[DFT-PBEsol] CdTe2Zn(11-20) surface (R3m), 4.4 Å thin film: CBM depth below vacuum = 3.22 eV
[DFT (r2SCAN)] Hf3Nb5N8 (Amm2): volume = 11.1 A^3/atom
[DFT-PBEsol] CoFe2Ni (Cmcm) (remark: doubtful: it includes the strain energy of another functional's geometry): heat of formation = 0.05 eV/atom
[DFT (LDA)] Pb5S3Te2(11-20) surface (R-3m), 4.3 Å thin film (remark: doubtful: it includes the strain energy of another functional's geometry): surface formation energy = 0.39 J/m^2